## 4-layer WSe2 nanosheet with mixed stacking (AbA BcB CbC BaB), anion positions in capital letters, lowest atomic plane first
rev-vdW-DF2 results
remark: not checked against measurements
spacing between the facing atomic planes of layers 1 and 2 (from the bottom): 3.184 Å
spacing between the facing atomic planes of layers 2 and 3 (from the bottom): 3.176 Å
spacing between the facing atomic planes of layers 3 and 4 (from the bottom): 3.185 Å